{"compound": "tetragonal F6 Fe1 Ni2", "space_group": "P4_2/mnm, tetragonal", "system": "temperature: 300", "method": "Boltzmann equation in r²SCAN+U", "remark": "without scattering by spins", "r2SCAN+U direction-averaged lattice thermal conductivity κL at room temperature [W m⁻¹ K⁻¹]": 11.4, "lattice thermal conductivity along the least conductive direction at room temperature (BTE, r2SCAN+U) [W m⁻¹ K⁻¹]": 10.11, "κL,max/κL,min at room temperature from the r²SCAN+U phonon BTE": 1.38}
{"compound": "triclinic Al4 Ba1 Ni7 O18 Ti2", "space_group": "P-1, triclinic", "system": "temperature: 300", "method": "Boltzmann equation in r²SCAN+U", "remark": "without scattering by spins", "r2SCAN+U direction-averaged lattice thermal conductivity κL at room temperature [W m⁻¹ K⁻¹]": 4.11, "lattice thermal conductivity along the least conductive direction at room temperature (BTE, r2SCAN+U) [W m⁻¹ K⁻¹]": 3.71, "κL,max/κL,min at room temperature from the r²SCAN+U phonon BTE": 1.21}
{"compound": "rhombohedral ordered W0.5Mo1.5O3", "space_group": "R3, rhombohedral", "system": "temperature: 300", "method": "Boltzmann equation in r²SCAN+U", "remark": "without scattering by spins", "r2SCAN+U direction-averaged lattice thermal conductivity κL at room temperature [W m⁻¹ K⁻¹]": 18.8, "lattice thermal conductivity along the least conductive direction at room temperature (BTE, r2SCAN+U) [W m⁻¹ K⁻¹]": 14.21, "κL,max/κL,min at room temperature from the r²SCAN+U phonon BTE": 1.97}
{"compound": "monoclinic Cs3 Ni1 O3", "space_group": "P2_1/c, monoclinic", "system": "temperature: 300", "method": "Boltzmann equation in r²SCAN+U", "remark": "without scattering by spins", "r2SCAN+U direction-averaged lattice thermal conductivity κL at room temperature [W m⁻¹ K⁻¹]": 0.49, "lattice thermal conductivity along the least conductive direction at room temperature (BTE, r2SCAN+U) [W m⁻¹ K⁻¹]": 0.43, "κL,max/κL,min at room temperature from the r²SCAN+U phonon BTE": 1.38}
{"compound": "orthorhombic Cu1 Mn1 O6 Pt2", "space_group": "Cmmm, orthorhombic", "system": "temperature: 300", "method": "Boltzmann equation in r²SCAN+U", "remark": "without scattering by spins", "r2SCAN+U direction-averaged lattice thermal conductivity κL at room temperature [W m⁻¹ K⁻¹]": 22.9, "lattice thermal conductivity along the least conductive direction at room temperature (BTE, r2SCAN+U) [W m⁻¹ K⁻¹]": 14.91, "κL,max/κL,min at room temperature from the r²SCAN+U phonon BTE": 2.19}
{"compound": "layered perovskite La2Ti2O7", "space_group": "P2_1, monoclinic", "system": "temperature: 300", "method": "Boltzmann equation in r²SCAN+U", "r2SCAN+U direction-averaged lattice thermal conductivity κL at room temperature [W m⁻¹ K⁻¹]": 1.94, "lattice thermal conductivity along the least conductive direction at room temperature (BTE, r2SCAN+U) [W m⁻¹ K⁻¹]": 1.21, "κL,max/κL,min at room temperature from the r²SCAN+U phonon BTE": 1.99, "average frequency-normalised phonon broadening at room temperature at the r2SCAN+U level [%]": 3.3, "wave-like tunneling fraction of the lattice thermal conductivity at room temperature from the Boltzmann transport equation with r2SCAN+U [%]": 43.22}
{"compound": "rhombohedral Cr1 Mo1 O3", "space_group": "R3c, rhombohedral", "system": "temperature: 300", "method": "Boltzmann equation in r²SCAN+U", "remark": "without scattering by spins", "r2SCAN+U direction-averaged lattice thermal conductivity κL at room temperature [W m⁻¹ K⁻¹]": 32.7, "lattice thermal conductivity along the least conductive direction at room temperature (BTE, r2SCAN+U) [W m⁻¹ K⁻¹]": 31.32, "κL,max/κL,min at room temperature from the r²SCAN+U phonon BTE": 1.13}
{"compound": "hexagonal Mo4 O13 Tl2", "space_group": "P6_3, hexagonal", "system": "temperature: 300", "method": "Boltzmann equation in r²SCAN+U", "r2SCAN+U direction-averaged lattice thermal conductivity κL at room temperature [W m⁻¹ K⁻¹]": 0.63, "lattice thermal conductivity along the least conductive direction at room temperature (BTE, r2SCAN+U) [W m⁻¹ K⁻¹]": 0.35, "κL,max/κL,min at room temperature from the r²SCAN+U phonon BTE": 2.18, "mean fractional linewidth ⟨Γ/ω⟩ at room temperature from the r2SCAN+U phonon Boltzmann equation [%]": 4.50, "wave-like tunneling fraction of the lattice thermal conductivity at room temperature from the Boltzmann transport equation with r2SCAN+U [%]": 50.00}